Calculated properties

At the DFT-HSE06 level, the Ge–Sc complex (Ge(Zr)–Sc(Zr)) in baddeleyite (zirconium oxide) (charge 0, spin 1/2, about C1 symmetry, nucleus: Zr with 7 O at 2.04 to 2.29 Å, 6.73 Å from the atom with the most spin) (remark: a lower, rearranged state exists; the isotropic part is numerically unsure by about 3 MHz; the isotropic part lacks core polarization) shows a principal ⁹¹Zr hyperfine value (smallest in size) of -0.86 MHz, a principal ⁹¹Zr hyperfine value (middle in size) of -0.88 MHz and a principal ⁹¹Zr hyperfine value (largest in size) of -1.55 MHz.